Relaxed structures from a DFT study of interstitial Na at the threading mixed (a+c) dislocation in ZnO (P63mc)

They can include metastable forms and reference structures, such as a clean host or a free molecule. Learned potentials proposed many of the starting structures, and made any amorphous part.

The defect in the dipole's cell (NaO336Zn336, charge +1), relaxed in r2SCAN:
673
Lattice="19.4025 -19.5811 2.2742 19.1206 19.5811 -3.3933 0 0 10.4225" pbc="T T T"
O 21.898 9.297 -1.966
O 17.101 12.102 -1.991
O 23.555 12.123 -1.997
O 20.348 12.102 -1.925
O 15.601 14.991 -1.909
Zn 28.351 7.5 -1.789
O 18.896 14.913 -1.808
O 22.136 14.925 -1.817
Zn 13.821 10.259 -1.636
Zn 26.726 10.255 -1.63
O 17.674 17.717 -1.601
O 20.882 17.711 -1.602
Zn 15.413 7.336 -1.503
Zn 26.898 4.722 -1.409
Zn 25.159 7.479 -1.444
Zn 17.026 10.201 -1.412
Zn 23.518 10.257 -1.398
Zn 15.472 13.064 -1.431
Zn 25.183 13.06 -1.414
Zn 18.694 7.411 -1.307
Zn 21.952 7.454 -1.285
Zn 20.283 10.224 -1.327
Zn 18.722 13.012 -1.289
Zn 21.965 13.038 -1.284
Zn 23.736 4.682 -1.15
Zn 17.266 15.823 -1.157
Zn 20.513 4.662 -1.102
Zn 20.525 15.822 -1.12
Zn 35.759 0.904 -0.978
Zn 28.885 2.084 -0.99
Zn 32.591 1.257 -0.893
Zn 25.739 1.92 -0.908
Zn 19.293 18.619 -0.885
Zn 30.652 -0.527 -0.782
Zn 19.353 1.899 -0.817
Zn 22.55 1.902 -0.825
O 32.91 4.764 -0.691
Zn 21.32 -0.891 -0.476
Zn 24.512 -0.884 -0.493
Zn 27.678 -0.833 -0.535
O 8.456 1.938 -0.517
O 11.656 1.88 -0.534
Zn 34.598 3.746 -0.429
O 7.222 4.703 -0.283
Zn 13.01 0.549 -0.219
Zn 26.558 -3.649 -0.089
O 10.554 4.618 -0.121
O 9.029 7.471 -0.067
O 31.691 -4.42 -0.008
Zn 3.656 0.915 0.03
Zn 6.852 0.928 0.01
Zn 10.031 0.87 -0.004
O 29.865 4.788 -0.015
Zn 17.032 -3.75 0.146
Zn 29.871 -3.517 0.141
O 10.69 10.307 0.093
Zn 28.378 -6.449 0.24
Zn 5.588 3.729 0.247
O 12.305 7.375 0.184
O 28.258 7.542 0.174
Zn 8.835 3.705 0.31
O 26.656 10.301 0.338
Zn 31.567 3.992 0.393
O 13.956 4.395 0.357
Zn 7.361 6.531 0.446
O 13.871 10.277 0.358
Zn 31.624 -6.375 0.506
Zn 12.126 3.559 0.518
O 15.471 7.346 0.494
O 25.107 7.495 0.522
O 12.342 -4.733 0.627
O 26.835 4.723 0.556
Zn 10.593 6.454 0.616
Zn 29.937 6.653 0.594
O 17.053 10.227 0.576
O 23.476 10.289 0.575
O 15.504 13.111 0.559
O 25.119 13.118 0.559
Zn 15.579 -6.581 0.678
O 33.86 -1.737 0.702
O 18.714 7.403 0.678
O 21.94 7.45 0.69
O 20.275 10.244 0.651
O 18.72 13.052 0.693
O 21.93 13.083 0.692
O 10.739 -7.493 0.786
O 17.247 4.542 0.779
O 23.729 4.656 0.822
Zn 12.23 9.257 0.819
Zn 28.328 9.395 0.795
O 17.262 15.88 0.833
Zn 33.352 -3.64 0.943
O 20.525 4.621 0.881
Zn 13.824 6.31 0.947
O 20.492 15.88 0.863
Zn 14.044 -3.936 1.034
O 35.762 1.01 1.008
O 32.591 1.402 1.047
O 28.959 2.002 0.978
Zn 13.83 12.151 0.991
O 25.763 1.878 1.07
Zn 28.478 3.883 1.116
Zn 26.764 6.612 1.053
Zn 15.411 9.24 1.088
Zn 25.118 9.361 1.114
O 19.275 18.686 1.093
O 7.588 -7.468 1.172
Zn 12.42 -6.595 1.208
O 9.295 -4.691 1.199
O 30.641 -0.484 1.163
O 16.167 1.713 1.184
O 19.374 1.826 1.168
O 22.575 1.849 1.157
Zn 17.077 12.094 1.225
Zn 23.565 12.134 1.242
Zn 17.078 6.459 1.26
Zn 23.572 6.55 1.312
Zn 18.659 9.291 1.256
Zn 21.907 9.328 1.269
Zn 20.34 12.1 1.305
Zn 15.565 14.946 1.283
Zn 10.815 -9.342 1.383
O 27.656 -0.87 1.42
Zn 35.53 -0.912 1.402
Zn 15.579 3.615 1.359
Zn 20.342 6.522 1.374
Zn 18.882 14.878 1.411
Zn 22.124 14.905 1.415
O 6.199 -4.637 1.463
O 11.332 -1.954 1.509
O 21.342 -0.963 1.506
O 24.537 -0.945 1.486
Zn 25.356 3.766 1.462
O 34.535 3.88 1.524
O 8.169 -1.826 1.65
O 14.927 -1.379 1.552
O 18.124 -1.026 1.561
Zn 32.523 -0.606 1.564
Zn 18.895 3.719 1.557
Zn 22.151 3.739 1.579
Zn 17.707 17.647 1.636
Zn 20.879 17.671 1.63
Zn 9.248 -6.575 1.69
O 4.968 -1.837 1.748
O 12.968 0.58 1.735
Zn 10.944 -3.842 1.753
O 23.367 -3.749 1.81
Zn 27.413 1.044 1.779
Zn 30.717 1.533 1.812
O 20.144 -3.762 1.871
O 26.635 -3.727 1.899
Zn 17.82 0.899 1.929
Zn 20.988 0.944 1.904
Zn 24.196 0.964 1.869
Zn 34.252 1.968 1.861
O 20.137 -14.891 2.038
O 23.357 -14.884 1.962
O 21.91 -6.546 2.048
O 25.152 -6.525 2.041
O 10.049 0.949 1.968
O 3.677 0.958 2.01
O 6.88 0.981 1.988
O 21.902 -12.115 2.119
O 25.15 -12.097 2.095
O 23.573 -9.323 2.116
O 16.971 -3.887 2.107
Zn 7.823 -3.715 2.08
Zn 14.851 0.626 2.106
O 16.973 -14.837 2.243
O 20.344 -9.344 2.215
O 26.837 -9.293 2.171
O 18.698 -6.594 2.23
O 28.432 -6.444 2.226
Zn 4.631 -3.723 2.227
O 29.99 -3.547 2.167
Zn 22.952 -1.852 2.227
Zn 26.151 -1.821 2.226
Zn 29.385 -1.52 2.177
O 31.368 3.728 2.242
O 5.612 3.778 2.231
Zn 19.856 -18.696 2.349
O 18.691 -12.097 2.287
Zn 19.763 -1.863 2.28
Zn 13.052 -1.467 2.335
Zn 9.83 -0.977 2.339
O 8.878 3.777 2.299
Zn 16.585 -1.978 2.372
Zn 6.592 -0.924 2.425
O 7.385 6.575 2.428
Zn 21.769 -15.88 2.548
O 17.117 -9.332 2.483
O 31.681 -6.396 2.513
Zn 21.771 -4.646 2.542
Zn 24.991 -4.622 2.542
Zn 3.373 -0.939 2.478
O 12.209 3.669 2.521
O 15.487 -12.078 2.618
O 15.49 -6.549 2.642
Zn 33.059 4.664 2.556
O 10.635 6.498 2.603
O 29.852 6.575 2.559
Zn 18.584 -15.899 2.668
Zn 23.535 -13.06 2.684
Zn 25.199 -10.238 2.749
Zn 23.537 -7.443 2.697
Zn 26.774 -7.401 2.742
Zn 18.634 -4.696 2.711
Zn 28.318 -4.494 2.667
Zn 11.733 1.732 2.686
Zn 2.082 1.852 2.737
Zn 5.286 1.879 2.706
Zn 8.493 1.868 2.715
Zn 20.325 -13.077 2.778
Zn 21.982 -10.268 2.782
Zn 20.351 -7.474 2.802
O 12.272 9.272 2.816
O 28.255 9.339 2.761
Zn 28.431 -10.244 2.863
O 13.919 -9.308 2.893
O 13.847 -3.67 2.886
Zn 7.239 4.667 2.943
Zn 17.153 -13.045 3.024
Zn 18.782 -10.259 2.965
Zn 30.013 -7.389 2.972
Zn 31.599 -4.517 3.032
O 33.376 -3.57 2.96
O 13.878 6.314 2.951
O 26.681 6.555 3.023
O 13.891 12.152 2.993
O 12.311 -12.047 3.084
Zn 17.166 -7.469 3.087
O 28.323 3.817 3.077
Zn 10.534 4.569 3.091
O 15.452 9.226 3.083
O 25.074 9.33 3.083
O 12.331 -6.508 3.176
Zn 15.504 -4.66 3.191
Zn 30.043 4.757 3.225
O 17.112 6.421 3.249
Zn 9.003 7.456 3.152
O 18.678 9.271 3.24
O 21.895 9.303 3.244
O 17.114 12.093 3.216
O 23.554 12.132 3.214
Zn 15.595 -10.243 3.306
O 23.527 6.496 3.287
Zn 10.65 10.295 3.31
O 20.351 12.103 3.285
O 15.619 14.969 3.287
O 10.73 -9.28 3.35
O 35.575 -0.834 3.38
O 15.643 3.538 3.366
O 25.265 3.69 3.438
O 20.337 6.476 3.354
Zn 12.239 7.355 3.394
Zn 28.347 7.51 3.416
O 18.902 14.909 3.399
O 22.137 14.928 3.393
Zn 13.99 -12.987 3.454
Zn 14.004 -7.465 3.544
O 32.538 -0.598 3.485
O 18.901 3.652 3.547
Zn 13.839 4.388 3.538
O 22.111 3.666 3.561
Zn 13.829 10.239 3.58
Zn 26.725 10.262 3.582
O 17.666 17.711 3.621
O 20.88 17.712 3.612
O 9.161 -6.502 3.657
O 10.804 -3.706 3.717
Zn 15.413 7.33 3.709
Zn 12.408 -10.208 3.752
O 27.318 1.02 3.775
O 30.628 1.53 3.807
O 34.215 2.069 3.832
Zn 26.837 4.798 3.84
Zn 25.139 7.507 3.773
Zn 17.029 10.196 3.799
Zn 23.51 10.269 3.816
Zn 15.49 13.048 3.784
Zn 25.183 13.065 3.798
Zn 12.51 -4.675 3.876
Zn 33.97 -1.801 3.868
O 17.779 0.827 3.906
O 20.942 0.865 3.885
O 24.125 0.88 3.854
Zn 18.69 7.411 3.905
Zn 21.94 7.463 3.927
Zn 20.28 10.227 3.885
Zn 18.727 13.01 3.925
Zn 21.964 13.043 3.929
Zn 10.838 -7.446 4.032
Zn 17.206 4.593 3.99
O 7.732 -3.634 4.052
O 29.233 -1.408 4.065
O 14.772 0.572 4.065
Zn 28.821 2.247 4.077
Zn 20.502 4.666 4.11
Zn 23.707 4.702 4.061
Zn 17.276 15.812 4.054
Zn 20.527 15.823 4.092
O 4.571 -3.658 4.204
O 22.895 -1.927 4.206
O 26.055 -1.928 4.21
Zn 35.777 0.924 4.247
O 19.865 -18.641 4.33
O 16.587 -2.105 4.348
O 19.71 -1.939 4.258
O 12.965 -1.33 4.298
O 9.739 -0.884 4.325
Zn 32.552 1.159 4.28
Zn 25.696 1.972 4.318
Zn 19.288 18.618 4.328
Zn 7.63 -7.45 4.419
Zn 9.328 -4.719 4.448
Na 31.307 -2.177 4.423
O 6.52 -0.847 4.405
Zn 16.148 1.847 4.396
Zn 19.346 1.9 4.395
Zn 22.532 1.911 4.388
O 21.776 -15.835 4.527
O 21.717 -4.692 4.517
O 24.97 -4.67 4.527
O 3.325 -0.873 4.457
O 32.947 4.811 4.507
O 18.573 -15.833 4.643
O 23.534 -13.027 4.662
O 25.195 -10.231 4.729
O 23.511 -7.455 4.674
O 26.758 -7.445 4.731
O 18.541 -4.756 4.677
Zn 6.196 -4.655 4.704
O 28.277 -4.63 4.687
Zn 21.305 -0.89 4.737
Zn 24.468 -0.87 4.72
Zn 27.535 -0.776 4.672
O 2.037 1.911 4.714
O 5.244 1.938 4.684
O 8.458 1.938 4.694
O 11.656 1.881 4.677
O 20.304 -13.039 4.752
O 21.956 -10.251 4.755
O 20.292 -7.486 4.771
Zn 11.251 -2.08 4.751
Zn 14.893 -1.305 4.785
Zn 18.101 -0.915 4.785
Zn 34.604 3.756 4.759
O 18.729 -10.247 4.933
O 28.466 -10.217 4.853
Zn 8.134 -1.879 4.881
O 7.225 4.702 4.928
O 17.103 -12.998 4.989
O 30.08 -7.361 4.979
Zn 23.331 -3.684 5.033
Zn 4.947 -1.873 4.98
Zn 30.059 0.092 4.975
Zn 13.009 0.548 4.992
Zn 18.294 -17.732 5.094
O 17.074 -7.505 5.054
O 15.349 -4.77 5.146
O 31.701 -4.457 5.131
Zn 20.139 -3.682 5.102
Zn 26.564 -3.655 5.101
O 10.555 4.618 5.091
O 9.032 7.471 5.143
Zn 23.397 -14.92 5.195
Zn 3.661 0.914 5.242
Zn 6.855 0.927 5.221
Zn 10.032 0.87 5.208
O 29.837 4.754 5.203
Zn 20.206 -14.93 5.277
Zn 25.15 -12.114 5.326
O 15.512 -10.26 5.271
Zn 21.908 -6.495 5.284
Zn 25.113 -6.49 5.276
O 10.694 10.309 5.303
O 13.893 -13.026 5.415
Zn 21.937 -12.122 5.357
Zn 23.573 -9.305 5.35
Zn 26.798 -9.316 5.399
Zn 28.322 -6.538 5.422
Zn 17.032 -3.749 5.358
O 12.307 7.376 5.396
O 28.251 7.529 5.383
Zn 17.088 -14.884 5.495
Zn 18.764 -12.109 5.533
Zn 20.379 -9.32 5.457
O 13.896 -7.512 5.508
Zn 18.733 -6.538 5.474
Zn 5.591 3.728 5.459
Zn 8.837 3.705 5.522
Zn 31.582 4.076 5.547
Zn 29.846 -4.18 5.63
O 13.958 4.396 5.569
O 13.873 10.28 5.572
O 26.656 10.296 5.551
O 12.319 -10.253 5.717
Zn 17.187 -9.339 5.726
Zn 31.677 -6.43 5.744
Zn 12.128 3.559 5.73
Zn 7.364 6.531 5.658
O 15.473 7.346 5.707
O 25.12 7.476 5.742
O 12.343 -4.73 5.838
O 26.866 4.676 5.804
Zn 10.595 6.454 5.829
Zn 29.921 6.632 5.798
O 17.056 10.223 5.787
O 23.481 10.282 5.789
O 15.512 13.102 5.772
O 25.12 13.116 5.771
Zn 15.582 -12.12 5.859
Zn 15.579 -6.579 5.89
O 33.838 -1.757 5.884
O 18.718 7.4 5.891
O 21.946 7.445 5.903
O 20.279 10.242 5.864
O 18.723 13.052 5.907
O 21.933 13.082 5.905
O 10.74 -7.488 5.997
O 17.25 4.541 5.992
O 23.741 4.643 6.036
Zn 12.231 9.259 6.034
Zn 28.326 9.384 6.005
O 17.27 15.876 6.042
Zn 14.009 -9.349 6.14
O 29.065 1.839 6.116
O 20.531 4.618 6.094
O 20.495 15.88 6.075
Zn 14.045 -3.931 6.246
Zn 33.412 -3.67 6.18
O 35.762 0.981 6.231
Zn 13.825 6.31 6.16
Zn 13.828 12.155 6.216
Zn 12.427 -12.092 6.337
O 32.541 1.295 6.272
O 25.811 1.846 6.303
Zn 28.496 3.776 6.334
Zn 26.774 6.584 6.276
Zn 15.412 9.241 6.302
Zn 25.122 9.349 6.327
O 19.243 18.684 6.305
O 7.588 -7.461 6.384
Zn 12.421 -6.592 6.419
O 9.295 -4.688 6.411
O 30.711 -0.992 6.382
O 16.17 1.712 6.396
O 19.38 1.825 6.381
O 22.591 1.845 6.371
Zn 17.084 12.088 6.441
Zn 17.08 6.459 6.473
Zn 23.576 6.54 6.527
Zn 18.662 9.288 6.47
Zn 21.91 9.325 6.482
Zn 20.343 12.099 6.518
Zn 23.567 12.13 6.454
Zn 15.595 14.928 6.515
Zn 10.816 -9.338 6.595
Zn 35.507 -0.941 6.631
Zn 15.581 3.615 6.572
Zn 20.345 6.52 6.588
Zn 18.887 14.881 6.628
Zn 22.126 14.905 6.627
O 6.199 -4.633 6.674
O 11.332 -1.952 6.721
O 21.347 -0.962 6.719
O 24.551 -0.954 6.697
O 27.722 -0.941 6.672
Zn 25.356 3.739 6.681
O 34.518 3.862 6.717
O 14.927 -1.381 6.764
O 18.126 -1.026 6.773
Zn 32.515 -0.644 6.85
Zn 18.898 3.719 6.771
Zn 22.156 3.735 6.794
Zn 17.654 17.66 6.838
Zn 20.859 17.675 6.839
Zn 9.25 -6.572 6.902
O 8.169 -1.824 6.861
O 12.969 0.581 6.947
Zn 10.945 -3.84 6.965
O 23.364 -3.748 7.018
O 4.967 -1.834 6.96
Zn 27.461 0.993 7.015
Zn 34.236 1.947 7.016
O 18.25 -17.659 7.07
O 20.143 -3.76 7.081
O 26.637 -3.753 7.091
Zn 17.823 0.899 7.142
Zn 20.997 0.945 7.118
Zn 24.212 0.957 7.083
Zn 30.827 1.828 7.126
O 20.145 -14.887 7.249
O 23.361 -14.885 7.173
O 3.676 0.959 7.222
O 6.88 0.982 7.2
O 10.05 0.951 7.179
O 21.905 -12.114 7.33
O 25.15 -12.102 7.306
O 23.574 -9.325 7.327
O 21.91 -6.545 7.26
O 25.153 -6.534 7.256
O 16.97 -3.887 7.318
Zn 7.823 -3.713 7.292
Zn 14.852 0.625 7.316
O 20.346 -9.342 7.427
O 26.832 -9.311 7.382
O 18.699 -6.591 7.441
O 28.408 -6.494 7.407
Zn 4.631 -3.721 7.439
Zn 22.958 -1.85 7.443
Zn 26.154 -1.839 7.445
Zn 29.356 -1.845 7.424
O 5.611 3.779 7.443
O 31.376 3.758 7.412
O 16.988 -14.83 7.459
O 18.697 -12.092 7.499
O 29.948 -3.8 7.485
Zn 19.765 -1.86 7.492
Zn 13.052 -1.465 7.547
O 8.878 3.778 7.511
Zn 19.863 -18.693 7.559
Zn 16.585 -1.978 7.584
Zn 9.83 -0.976 7.551
Zn 6.591 -0.922 7.637
O 7.385 6.576 7.64
O 17.122 -9.325 7.692
O 31.696 -6.371 7.739
Zn 24.978 -4.628 7.748
Zn 3.372 -0.938 7.692
O 12.21 3.67 7.733
Zn 21.774 -15.88 7.76
O 15.5 -12.061 7.825
Zn 21.769 -4.645 7.753
Zn 33.089 4.667 7.787
O 10.636 6.499 7.816
O 29.847 6.552 7.764
Zn 18.596 -15.893 7.884
Zn 23.536 -13.063 7.898
Zn 23.533 -7.447 7.911
O 15.489 -6.549 7.854
Zn 18.634 -4.693 7.922
Zn 11.733 1.733 7.898
Zn 2.08 1.853 7.948
Zn 5.285 1.881 7.917
Zn 8.493 1.869 7.926
Zn 20.329 -13.075 7.991
Zn 21.982 -10.268 7.994
Zn 25.193 -10.248 7.967
Zn 20.351 -7.472 8.014
Zn 26.756 -7.434 7.98
Zn 28.191 -4.611 8.006
O 12.271 9.275 8.029
O 28.256 9.327 7.971
Zn 28.436 -10.244 8.077
O 13.916 -9.31 8.107
O 13.846 -3.671 8.1
Zn 17.158 -13.037 8.236
Zn 18.784 -10.255 8.177
Zn 30.024 -7.378 8.179
O 33.413 -3.598 8.166
Zn 7.238 4.669 8.154
O 13.879 6.316 8.163
O 26.704 6.507 8.242
O 13.864 12.176 8.214
O 12.304 -12.058 8.305
Zn 17.168 -7.463 8.299
O 28.382 3.657 8.292
Zn 10.534 4.57 8.303
O 15.446 9.234 8.296
O 25.081 9.309 8.295
O 12.329 -6.51 8.388
Zn 15.504 -4.661 8.403
Zn 31.64 -4.479 8.407
Zn 9.003 7.458 8.363
Zn 15.6 -10.229 8.519
Zn 30.018 4.747 8.456
O 17.113 6.423 8.461
O 23.538 6.479 8.499
O 18.676 9.273 8.453
Zn 10.649 10.304 8.517
O 10.726 -9.285 8.562
O 35.468 -0.867 8.608
O 15.646 3.539 8.578
O 20.341 6.474 8.566
Zn 12.24 7.358 8.605
Zn 14.01 -12.953 8.673
O 25.289 3.65 8.65
Zn 13.841 4.39 8.749
Zn 14.002 -7.466 8.756
O 32.445 -0.596 8.801
O 18.907 3.652 8.759
O 22.124 3.661 8.774
O 9.16 -6.503 8.869
O 10.803 -3.705 8.929
Zn 12.403 -10.212 8.962
O 27.366 0.917 8.993
O 30.644 1.39 8.999
O 34.234 2.085 8.988
Zn 12.508 -4.677 9.088
Zn 33.841 -1.869 9.135
O 17.783 0.827 9.118
O 20.95 0.864 9.096
O 24.14 0.864 9.062
Zn 10.836 -7.45 9.244
Zn 17.21 4.594 9.201
O 7.732 -3.634 9.264
O 14.773 0.572 9.276
O 4.571 -3.658 9.415
O 22.917 -1.924 9.42
O 26.112 -1.923 9.42
O 29.304 -1.879 9.416
O 19.862 -18.643 9.541
O 19.718 -1.937 9.47
O 12.966 -1.33 9.51
O 9.737 -0.884 9.537
Zn 7.63 -7.454 9.63
O 16.59 -2.104 9.56
O 6.516 -0.847 9.617
Zn 16.151 1.846 9.607
O 21.775 -15.833 9.74
Zn 9.328 -4.72 9.659
O 21.718 -4.691 9.729
O 24.971 -4.664 9.732
O 3.313 -0.873 9.67
O 18.567 -15.84 9.86
O 23.537 -13.022 9.875
O 25.206 -10.218 9.946
O 23.521 -7.45 9.887
O 18.542 -4.756 9.889
Zn 6.197 -4.656 9.915
O 2.03 1.909 9.925
O 5.241 1.937 9.895
O 20.302 -13.04 9.965
O 21.959 -10.249 9.968
O 20.295 -7.487 9.983
O 26.798 -7.412 9.964
O 28.285 -4.589 9.973
Zn 11.251 -2.079 9.962
Zn 14.895 -1.304 9.996
Zn 18.107 -0.916 9.996
O 18.728 -10.25 10.145
O 28.467 -10.217 10.064
Zn 8.131 -1.879 10.092
O 17.096 -13.008 10.202
O 30.073 -7.368 10.178
Zn 23.332 -3.685 10.248
Zn 4.94 -1.872 10.191
Zn 18.292 -17.741 10.31
O 17.076 -7.506 10.266
Zn 20.14 -3.681 10.315
Zn 23.396 -14.917 10.407
O 15.35 -4.771 10.357
Zn 20.201 -14.931 10.49
Zn 25.154 -12.105 10.537
O 15.511 -10.264 10.484
Zn 21.913 -6.495 10.496
Zn 25.129 -6.484 10.484
O 13.893 -13.035 10.633
Zn 21.936 -12.121 10.569
Zn 23.577 -9.302 10.563
Zn 26.813 -9.29 10.61
Zn 17.073 -14.898 10.701
Zn 18.759 -12.114 10.743
Zn 20.379 -9.322 10.669
O 13.896 -7.514 10.719
Zn 18.735 -6.538 10.686
O 12.317 -10.259 10.926
Zn 17.186 -9.34 10.939
Zn 15.584 -12.12 11.078
Zn 14.005 -9.352 11.351
Zn 12.417 -12.099 11.542
O 18.237 -17.672 12.284
